DFT results

crystal	space group	system	theory	result
triclinic Mn₂VTe₅	P1	-	r2SCAN+rVV10	density 6.48 g/cm3; energy above the lowest-energy combination of other phases 24 meV per atom; E_coh 3.52 eV/atom; total DOS at the Fermi energy 0.43 per eV per atom
VN	P-62m	(10-11) surface	r²SCAN	surface formation energy 2.3 J/m²
tetragonal Cu₃GaTe₄	I-42m	(111) slab	r2SCAN+rVV10	surface formation energy 0.6 J/m²
monoclinic TiSn₃Sb₅	Pm	-	r2SCAN+rVV10	net spin moment 0.0 μB/atom
tetragonal Zr₂Ir₃Pt₃	P4mm	-	r²SCAN	ΔHf -1.0 eV/atom
trigonal TiMnRu₂Si₂	P-3m1	-	GGA-PBEsol	bulk elastic modulus 259 GPa
trigonal VPt₂Al₃	P-3m1	-	r²SCAN	density 9.32 g/cm3; energy above the lowest-energy combination of other phases 31 meV per atom; E_coh 5.37 eV/atom; total DOS at the Fermi energy 0.37 per eV per atom
rhombohedral Ga₂GeSb	R3m	-	r2SCAN+rVV10	density 5.49 g/cm3; energy above the lowest-energy combination of other phases 77 meV per atom; E_coh 3.26 eV/atom; total DOS at the Fermi energy 0.10 per eV per atom
Nb2VMn3	R-3m	-	r²SCAN	net spin moment 0.7 μB/atom
rhombohedral MnCoNi₅Al₃	R3m	-	r²SCAN	net spin moment 0.6 μB/atom
Ca2CoH4	I4/mmm	-	r²SCAN	density 2.70 g/cm3; E_coh 3.06 eV/atom; total DOS at the Fermi energy 0.122 per eV per atom
tetragonal BaSn₂O₅	I-4m2	-	r²SCAN	calculated band gap Eg 1.6 eV
NiGaAl	F-43m	(210) surface, no spin	r²SCAN	surface formation energy 1.6 J/m²
ZnIn2S4	I-4	-	r²SCAN	energy liberated on incorporation of O₂ 3.90 eV per molecule; O₂ uptake by weight in the first reaction step 45.4 %
monoclinic Ra₄AcThMo₂O₁₂	Cc	-	HSE	ΔHf -2.8 eV/atom
monoclinic YIn₄N₅	P2₁	-	r²SCAN	density 6.39 g/cm3; energy above the lowest-energy combination of other phases 53 meV per atom; E_coh 4.18 eV/atom
triclinic SrCo₂NbN₃	P1	-	r²SCAN	calculated band gap Eg 0.0 eV
orthorhombic HfNbC	Pmn2₁	-	r2SCAN+DMFT at 600 K with a fixed double counting, paramagnetic	DMFT bandgap Eg in the PM phase 0.0 eV; mass renormalisation factor within DMFT 1.05; linear specific-heat coefficient γ (DMFT, per f.u.) 2.6 mJ/(mol K²); max. local √⟨m_z²⟩ (DMFT) 1.69 μ_B; largest long-lived local moment along one axis in paramagnetic DMFT 0.07 μ_B
trigonal NbV₂Se₆	P-31m	-	r2SCAN+rVV10	net spin moment 0.3 μB/atom
orthorhombic MnMoN	Pmn2₁	(111) slab	GGA-PBEsol	surface formation energy 2.1 J/m²
orthorhombic Ni₂InAlO₅	Pmma	-	r2SCAN+U	net spin moment 0.0 μB/atom
triclinic SbBr₃Cl₆	P-1	-	optB86b-vdW	density 3.07 g/cm3; energy above the lowest-energy combination of other phases 29 meV per atom
hexagonal TaCo₂As₃	P-6m2	-	r2SCAN+rVV10	ΔHf 0.0 eV/atom
monoclinic TaSe	P2₁/m	-	r2SCAN+rVV10	ΔHf -0.7 eV/atom